First-principles data

Formula, Symmetry, System, Method, Result
GaB4As3PSb, "P1, triclinic", -, r²SCAN, longest distance from Sb to its first shell of neighbours 2.292 Å
ordered In0.25Ga0.75P0.25Sb0.75, "Amm2, orthorhombic", (100) in-plane biaxial strain of -1.5%, r²SCAN, longest distance from Sb to its first shell of neighbours 2.785 Å; strain normal to the (100) plane 0.888 %
ordered In0.8Al0.2P0.8Sb0.2, "Imm2, orthorhombic", 2 GPa, r²SCAN, longest distance from Sb to its first shell of neighbours 2.735 Å; change in volume -2.804 %
Hf2TiPd2Ni2Sb4, Pm, at 16 GPa, r²SCAN, longest distance from Sb to its first shell of neighbours 3.024 Å; change in volume -10.10 %
MnSbS2Br, C2/m, -2% biaxial strain in the (001) plane, r²SCAN, longest distance from Sb to its first shell of neighbours 3.000 Å; strain normal to the (001) plane 1.696 %
Fe5SbAs3, "Imm2, orthorhombic", -, GGA-PBEsol, longest distance from Sb to its first shell of neighbours 2.592 Å
BaSbH, "P1, triclinic", -, GGA-PBEsol, longest distance from Sb to its first shell of neighbours 2.930 Å
AuSn4InSb4, "P2, monoclinic", -1% [001] uniaxial strain, GGA-PBEsol, longest distance from Sb to its first shell of neighbours 3.610 Å
CuSb, "P21/m, monoclinic", 2 GPa, r²SCAN, longest distance from Sb to its first shell of neighbours 2.889 Å; change in volume -2.107 %
ordered In0.25Ga0.75P0.5Sb0.5, "Cmm2, orthorhombic", +3% [100] uniaxial strain, r²SCAN, longest distance from Sb to its first shell of neighbours 2.756 Å; mean transverse strain -0.699 %
Sc5Sb4S, "Immm, orthorhombic", -2.4% [010] uniaxial strain, r²SCAN, longest distance from Sb to its first shell of neighbours 2.956 Å; mean transverse strain 0.318 %
Ga4Al3InAs6Sb2, Cm, -1.2% uniaxial strain along [100], HSE06, longest distance from Sb to its first shell of neighbours 2.700 Å; mean transverse strain 0.291 %
SbInO3, "Pnma, orthorhombic", -, HSE06, longest distance from Sb to its first shell of neighbours 2.043 Å
Sb2S7, P-1, -1% biaxial strain in the (001) plane, r2SCAN+D3(BJ), longest distance from Sb to its first shell of neighbours 2.586 Å
RuSb, "Pnma, orthorhombic", -, r²SCAN, longest distance from Sb to its first shell of neighbours 2.728 Å
SbNS2Cl6, "Immm, orthorhombic", 4 GPa, HSE06+D3, longest distance from Sb to its first shell of neighbours 2.366 Å; change in volume -19.09 %